{"compound": "ScRuGa", "space_group": "Imma, no. 74", "method": "optB88-vdW", "density of states within about 0.2 eV of the Fermi energy [states/eV per atom]": 0.694}
{"compound": "Zn2SeTe", "space_group": "R-3m, no. 166", "method": "LDA", "density of states within about 0.2 eV of the Fermi energy [states/eV per atom]": 0.336, "average electron speed at the Fermi level [10⁵ m/s]": 6.362}